the reaction CH3OH* → CH3* + OH* on Ru(0001) precovered with 1.3 cod per nm², 1.59 nm² cell, cod: 1,5-cyclooctadiene; harmonic transition-state theory on rev-vdW-DF2 (remark: this method missed its lab check on clean surfaces' barriers); log10 of the forward rate constant in s⁻¹ (200 °C): -1.9; log10 of the forward rate constant in s⁻¹ (300 °C): 0.9; log10 of the forward rate constant in s⁻¹ (400 °C): 2.8; log10 of the backward rate constant in s⁻¹ (300 °C, per site at unit coverages): -5.9; log10 of the reaction probability per collision from the gas (300 °C, if the layer doesn't block it): -10.2
the reaction MoO2I2* → MoO2I* + I* on Mo(321) precovered with 16.2 B per nm², 1.11 nm² cell; harmonic transition-state theory on optB88-vdW//rev-vdW-DF2 (remark: the same calculation in rev-vdW-DF2 missed its lab check on clean surfaces' barriers; it may split as it lands; the search may have missed a lower arrangement of the layer; no saddle was found on the path; may be too fast, as any rise to the separated fragments isn't counted); log10 of the forward rate constant in s⁻¹ (200 °C): 13.0; log10 of the forward rate constant in s⁻¹ (300 °C): 13.1; log10 of the forward rate constant in s⁻¹ (400 °C): 13.1
reaction Rh(cod)(Cp)* → Rh(Cp)* + cod* on Rh(111) precovered with 7.6 CO per nm², 1.57 nm² cell, cod: 1,5-cyclooctadiene; harmonic transition-state theory on r2SCAN+rVV10//rev-vdW-DF2 (remark: the same calculation in rev-vdW-DF2 missed its lab check on clean surfaces' barriers; the barrier may be too high, as the path starts above the reactants' lowest state; DFT didn't follow the whole path; the slab's lower magnetic state isn't used; may be too fast, as any rise to the separated fragments isn't counted); log10 of the forward rate constant in s⁻¹ (200 °C): -10.5; log10 of the forward rate constant in s⁻¹ (300 °C): -6.4; log10 of the forward rate constant in s⁻¹ (400 °C): -3.5
reaction Ir(MeCp)(cod)* → Ir(MeCp)* + cod* on Ir(100), cod: 1,5-cyclooctadiene; harmonic transition-state theory on RPBE//rev-vdW-DF2 (remark: the path may rise further; only an estimate, as no saddle converged); log10 of the forward rate constant in s⁻¹ (200 °C): -7.5; log10 of the forward rate constant in s⁻¹ (300 °C): -3.9; log10 of the forward rate constant in s⁻¹ (400 °C): -1.3; log10 of the backward rate constant in s⁻¹ (300 °C, per site at unit coverages): -28.3; log10 of the reaction probability per collision from the gas (300 °C): -22.9
decomposition of surface-bound CO to surface-bound carbon and oxygen atoms on aluminum/ruthenium-terminated RuAl(110); harmonic transition-state theory on r2SCAN+rVV10//rev-vdW-DF2 (remark: the same calculation in rev-vdW-DF2 missed its lab check on barriers; the slab's lower magnetic state isn't used); log10 of the forward rate constant in s⁻¹ (200 °C): -6.2; log10 of the forward rate constant in s⁻¹ (300 °C): -3.1; log10 of the forward rate constant in s⁻¹ (400 °C): -0.8; log10 of the backward rate constant in s⁻¹ (300 °C, per site at unit coverages): -4.5; log10 of the reaction probability per collision from the gas (300 °C): 0.0